DFT (LDA) predicts that PdAl$_{4}$Si in I4$_{1}$/amd, no. 141 (remark: doubtful: it includes the strain energy of another functional's geometry) has a formation energy of -0.35 eV/atom.